| Compound | Symmetry | Case | Functional | Remark | Result |
|---|---|---|---|---|---|
| Mn$_{2}$CoPtNi$_{12}$ | I4/mmm | - | PET-OMat-S (machine-learned potential) | - | atomic volume 11 Å³/atom |
| ordered Cd$_{0.5}$Zn$_{0.5}$F$_{2}$ | Cmmm | - | GW (G₀W₀@PBE) | - | calculated smallest valence-to-conduction band gap at the same k-point 6.109 eV |
| TaW | Cmmm | - | PET-OMAD-S (machine-learned potential) | - | atomic volume 17 Å³/atom |
| Na4Mg2SeS3 | Amm2 | - | LAK | - | calculated band gap 3.2 eV |
| SrMnIn2 | P4/nmm | - | PET-OMat-S (machine-learned potential) | doubtful: it relaxed to a cell whose proportions differ from the given one's by over 8% | atomic volume 29 Å³/atom |
| ordered Mg$_{0.75}$Zn$_{0.25}$O | P4/mmm | -1.5% uniaxial deformation along [001] | revPBE+D3(BJ) | - | calculated band gap 3.0 eV |
| Ge8SSe7 | Cm | - | LDA | - | calculated band gap 0.6 eV |
| In$_{7}$P$_{4}$As$_{3}$ | Cm | biaxially strained by +2.4% in the (001) plane | GGA-PBEsol | - | cell length a 18.79 Å; cell length b 4.317 Å; lattice constant c 10.22 Å; theoretical density 5.011 g/cm³; avg. NN distance r$_{NN}$ 2.579 Å; minimum first-shell coordination distance d$_{min}$ of P 2.558 Å |